DFT results

DFT (r2SCAN) run on In-Ga-Zn oxide (amorphous, 5:1:3 metal atomic ratio), Zn atom (bonded to 4 O; to 5 O without the defect; 2.27 Å from the defect) at an O vacancy (charge +2; the missing O was bonded to 1 In and 3 Zn; nearest metals Zn at 2.2 Å, In at 2.2 Å, Zn at 2.3 Å, Zn at 2.3 Å and In at 2.8 Å) (remark: not checked against measurements; a learned potential made the glass; without the cell's charged background, about 0.2 eV higher per unit of positive charge; with the core hole its sign may differ) finished: initial-state Zn 1s binding-energy shift (relative to its element's mean in the defect-free film) = 0.22 eV, initial-state Zn 1s binding-energy shift (relative to the same atom without the defect) = 0.21 eV
DFT (r2SCAN) run on amorphous Ga-Zn-O with Ga:Zn = 1:1, Zn atom (bonded to 4 O; 2.89 Å from the defect) at interstitial H (charge -1; as a hydroxyl; nearest metals Ga at 2.3 Å, Zn at 2.4 Å, Zn at 2.6 Å, Zn at 2.7 Å and Zn at 2.9 Å) (remark: not checked against measurements; a learned potential made the glass; metals trap two of the electrons; without the cell's charged background, about 0.2 eV higher per unit of positive charge; with the core hole its sign may differ) finished: initial-state Zn 1s binding-energy shift (relative to its element's mean in the defect-free film) = 0.27 eV, initial-state Zn 1s binding-energy shift (relative to the same atom without the defect) = 0.21 eV